Computed values

Formula & Case & Method & Si-Sb Wiberg bond order (bond to the leaving group) & IAO partial charge of the central Si [e] & IAO charge on the leaving Sb [e] \\
\hline
third transition state in the aqueous cleavage of the Si-Sb bond of SiF3-SbH2 (a cluster model of antimony-doped silicon) by F⁻ & 3 further explicit waters, etchant at 1 mol/L, associative path; at this point: Si-Sb breaks & ωB97M-V/SMD//B3LYP-D4 & 0.12 & 2.03 & -0.59 \\